DFT results

optB88-vdW//rev-vdW-DF2 predicts that the reaction Ru(CH3C(CH)CHC(CH2)CH3)(dmpd)* → Ru(dmpd)* + CH3C(CH)CHC(CH2)CH3* on Ru(10-15) (dmpd: 2,4-dimethylpentadienyl) (remark: this method puts whole depositions too far uphill) has a surface reaction energy ΔE, each adsorbate in its own cell of -0.40 eV. PBEsol on rescaled r²SCAN cells predicts that Ta4N5 in the amorphous state (spin-degenerate calculation) (remark: not checked against measurements; a learned potential made the glass) has a mass density (ρ_m) of 12.40 g cm⁻³. scalar-relativistic r²SCAN predicts that the Mg–Ti pair (neutral atoms, isolated) (lowest electronic state found, classical scattering, repulsive part of the potential, Mg projectile on a stationary Ti target, lab-frame energy) (remark: not checked against measurements) has a nuclear stopping cross section at 151 eV of 208 eV Å², a nuclear stopping cross section at 452 eV of 329 eV Å², a nuclear stopping cross section at 1508 eV of 489 eV Å² and a nuclear stopping cross section at 4523 eV of 648 eV Å². RPBE//r²SCAN+rVV10 gives the reaction O-SiMe3* + N2O → O-SiMe2(OMe)* + N2 (oxidant's insertion; following O-H* + SiMe3(NMe2) → O-SiMe3* + HNMe2; the grafted Si is bonded to one O of the surface) on hydroxylated α-cristobalite SiO2(101) with 4.9 single silanols per nm² (1.63 nm² surface cell) (remark: not checked against measurements) a precursor-state adsorption energy before reaction (negative = bound) of 0.16 eV, an E_rxn (separated products vs. separated reactants) of -2.67 eV, a best-site reaction energy including product desorption, from separated reactants to separated products (best of the sites found) of -2.64 eV, a pre-desorption reaction energy, from separated reactants to adsorbed products of -2.57 eV and a desorption energy of the gaseous product of -0.10 eV.